Crystal & Symmetry & Case & Functional & Result \\
\hline
CuAl2-type In$_{2}$Ag & - & +1.5% axial strain along [001] at fixed cross-section & r²SCAN & density of states within about 0.2 eV of the Fermi level 0.378 states/eV per atom \\
cubic CoFeMoGe & F-43m, no. 216 & - & GGA-PBEsol & density of states within about 0.2 eV of the Fermi level 0.788 states/eV per atom; mean Fermi velocity 2.517 10⁵ m/s; spin polarisation near the Fermi level 38.40 %; shear modulus (Hill average) 65.57 GPa; Young's modulus (Hill average) 180.4 GPa; elastic constant C11 288.3 GPa \\